Simulation summary

[LAK on r²SCAN geometries] InGaZnO4 in the amorphous state, O atom (neighbours Ga at 1.80 Å (which has 4 O), Zn at 1.93 Å (4 O), In at 2.15 Å (4 O); 3.04 Å from the defect) at an O vacancy (charge +1; the missing O was bonded to 2 In, 1 Ga and 1 Zn; nearest metals In at 2.0 Å, Zn at 2.2 Å, Ga at 2.3 Å, In at 2.8 Å and Zn at 3.2 Å) (remark: not checked against measurements; a learned potential made the glass; it may ionize in a larger cell; this form is never the stable one in HSE06): ¹⁷O a_iso = -74.5 MHz, ¹⁷O hyperfine principal value (smallest in magnitude) = -64.5 MHz, intermediate-magnitude principal value of the ¹⁷O hyperfine tensor = -65.3 MHz, largest-magnitude principal component of the oxygen-17 hyperfine interaction = -93.9 MHz